First-principles data

Within OFR2, the barium iridium oxide Ba2IrO4 (space group I4/mmm) (-0.8% biaxial strain in the (100) plane) is found to have a DOS within ~0.2 eV of E_F of 0.531 states/eV per atom. Within vdW-DF, Ge6Si3C (space group R3m) (-1.2% biaxial strain in the (0001) plane) is found to have a DOS within ~0.2 eV of E_F of 0.052 states/eV per atom. Within HISS, the titanium selenide Ti2Se3 (space group R-3m) (+2% uniaxial strain along [11-20]) is found to have a DOS within ~0.2 eV of E_F of 0.401 states/eV per atom. ZrSnSe2Te2 (space group P-3m1) (+1.5% biaxial strain in the (0001) plane) was studied in r2SCAN+rVV10, where its DOS within ~0.2 eV of E_F equals 0.223 states/eV per atom. the silver indium antimonide AgInSb (space group I4mm) was studied in MS-B86bl, where its DOS within ~0.2 eV of E_F equals 0.449 states/eV per atom and its Fermi-surface average of v_F equals 8.643 10⁵ m/s. Within optB88-vdW, PdHF6 (space group C2/m) (-1.5% biaxial strain in the (001) plane) (remark: doubtful: the average over energy may be far from the value at the Fermi level itself, and can even change the other way) is found to have a DOS within ~0.2 eV of E_F of 0.747 states/eV per atom. the Ca-Ni-Al compound Ca4Ni4Al (space group C2/m) (+1.5% biaxial strain in the (010) plane) was studied in r2SCAN meta-GGA (remark: doubtful), where its DOS within ~0.2 eV of E_F equals 0.504 states/eV per atom. the platinum aluminum germanide Pt4Al5Ge (space group Cmmm) (on the lattice of Ru4Al5Ge) was studied in DFT (PBEsol), where its DOS within ~0.2 eV of E_F equals 0.251 states/eV per atom. Within rSCAN, YAgCuCd (space group F-43m) is found to have a DOS within ~0.2 eV of E_F of 0.662 states/eV per atom and a Fermi-surface average of v_F of 5.219 10⁵ m/s. Within WC, the Ti-Fe-Al compound TiFe2Al (space group P4/mmm) (-2.25% biaxial strain in the (100) plane, other dimensions held) is found to have a DOS within ~0.2 eV of E_F of 1.196 states/eV per atom, a Fermi-surface average of v_F of 2.035 10⁵ m/s and a highest spin moment of any atom of 0.000 μB. Pt2SiGe2 (space group R3m) was studied in DFT (PBEsol), where its DOS within ~0.2 eV of E_F equals 0.449 states/eV per atom. Within SCAN, Zr3SSe2Te3 (space group P3m1) is found to have a DOS within ~0.2 eV of E_F of 0.134 states/eV per atom. Within DFT-LDA, iridium trioxide (space group R-3c) is found to have a DOS within ~0.2 eV of E_F of 0.482 states/eV per atom. the zirconium iron aluminum oxide Zr4FeAl2O (space group P-3m1) was studied in r2SCAN meta-GGA, where its DOS within ~0.2 eV of E_F equals 0.619 states/eV per atom. Within DFT (PBEsol), BaAg2GeSe4 (space group I-42m) (on the lattice of BaAg2SiSe4) is found to have a DOS within ~0.2 eV of E_F of 0.015 states/eV per atom. Within WC, the Ti-Pt-Au compound Ti3PtAu2 (space group P4/mmm) (on the lattice of Sc3PtAu2) is found to have a DOS within ~0.2 eV of E_F of 1.804 states/eV per atom.